crystal; symmetry; case; theory; ionization potential [eV]
PbCdSnS3; #156; (11-20) surface, film thickness 4.0 Å; r²SCAN+rVV10; 5.27
AgAlTe2; #31; (110) surface, film thickness 7.9 Å; r²SCAN; 5.76
ordered Mg0.5Zn0.5Se; #122; (110) surface, film thickness 6.2 Å; HSE06; 6.50
HfNAt; #59; nanosheet, 2-layer stack; rev-vdW-DF2; 5.14
FrLuS2; #194; (11-20) surface, film thickness 7.9 Å; HSE06; 4.60
In2Al3PAs4; #8; (010) surface, film thickness 8.2 Å; r²SCAN; 5.54
CsKSiH6; #216; (110) surface, film thickness 8.6 Å; r²SCAN; 4.48
Y2SSe2; #71; (010) surface, film thickness 11.2 Å; mBEEF; 5.98